1. amorphous InGaZnO4 of low density (4.75 g/cm³), In atom (neighbours O at 2.04, 2.09, 2.13, 2.19 and 2.22 Å; nearest metal Ga at 2.95 Å; 4.76 Å from the defect) at an O vacancy (charge +1; the missing O was bonded to 3 In; nearest metals In at 2.2 Å, In at 2.3 Å, In at 3.0 Å, Zn at 3.2 Å and In at 3.7 Å): HSE06 on r2SCAN geometries (remark: a learned potential made the glass; this form is never the stable one in HSE06) s-like net spin within the atom's PAW radius 0.007 electrons, p-orbital spin population in the atom's PAW sphere 0.002 electrons, d-orbital spin population in the atom's PAW sphere 0.000 electrons